Task: estimate the HSE06 result for Cu2SiS3 (Cmc21) (-3% biaxial strain in the (001) plane).
Answer: calculated band gap 2.24 eV
Experimentally, unstrained Cu2SiS3 (phase not stated) has a band gap of 2.56 eV.

Task: estimate the LAK result for AgCl4Li3 (#160) (under biaxial strain of +1% in the (0001) plane).
Answer: calculated band gap 3.26 eV

Task: estimate the PBEsol result for F6PbZn (#148) (uniaxial [1-100] strain of +1%).
Answer: calculated band gap 1.93 eV

Task: estimate the HSE06 result for Al2Au3GaSe6 (#12).
Answer: calculated band gap 1.44 eV

Q: What does HSE12s give for VCr3 (Immm)?
A: The calculated band gap is 0.00 eV.

Task: estimate the r2SCAN result for Al2NiRh3 (#123).
Answer: calculated band gap 0.00 eV

Task: estimate the HSE06 result for AgIn2Zn (#6) (in the Au2AgZn lattice).
Answer: calculated band gap 0.00 eV

Task: estimate the HSE06+D3(BJ) result for Pt2S3Se3Ti (#8) (under biaxial strain of -0.75% in the (001) plane).
Answer: calculated band gap 1.18 eV

Task: estimate the WC result for IrO6RuSr (#149).
Answer: calculated band gap 0.00 eV

Task: estimate the r2SCAN+rVV10 result for HgGeS (P3m1) (-1.2% biaxial strain in the (0001) plane).
Answer: calculated band gap 0.84 eV

Q: What does HSE06 give for CsCaCl3 (caesium calcium chloride) (#127)?
A: The calculated band gap is 6.78 eV.

Q: What does PBEsol give for As2GaIn2P (#156)?
A: The calculated band gap is 0.00 eV.

Task: estimate the r2SCANh result for SnS (stannous sulfide) (#36).
Answer: calculated band gap 1.51 eV
Experimentally, SnS (α, herzenbergite) has a band gap of 1.1 eV (bulk).

Q: What does HISS give for NiPtRuTa (#47)?
A: The calculated band gap is 0.00 eV.

Q: What does r2SCAN give for CuGaSnTe4 (#82) (in the CuAlSnTe4 lattice)?
A: The calculated band gap is 0.43 eV.

Task: estimate the LDA result for Na2TiF6 (P-31m).
Answer: calculated band gap 4.96 eV